crystal  symmetry  system  method  result
ordered Ga0.5Al0.5As  Pna21  -  HSE06 hybrid DFT  formation energy -0.52 eV/atom
B2RhSc(2 1 0) surface  Pnma  -  r2SCAN meta-GGA  surface energy 2.35 J/m²
AlF6Pd(0 1 1) surface  P-1  -  r2SCAN meta-GGA  intramolecular bond distance in adsorbed CO 1.119 angstrom
Rh2In2Sn  P21/m  -  r2SCAN meta-GGA  calculated energy band gap 0.00 eV
Cu2LiPS4  Pmn21  -  r2SCAN meta-GGA  formation energy -0.61 eV/atom
GeO3Sn  R-3  -  evGW0  calculated energy band gap 4.36 eV
Cu3TaTe4  P3m1  -  r2SCAN+rVV10  formation energy -0.10 eV/atom
CdSnBi2  I-42d  (213) surface  r2SCAN+rVV10  surface energy 0.46 J/m²